Calculated properties

formula	system	theory	S height change z(96.85 fs) − z(0) [Å]	S height change z(117.7 fs) − z(0) [Å]	S height change z(138.7 fs) − z(0) [Å]
monolayer of MoS2, then modified (added O: 5.7 per nm²)	recoil ejection of S from the surface, kick along the outward normal to the S atom, which has 2 S-Mo and 1 S-S bonds to the surface and lies 4.55 Å below the highest atom, 1.40 nm² cell at 0 K, one trajectory after a recoil of 6.802 eV	r2SCAN molecular dynamics	3.54	4.05	4.55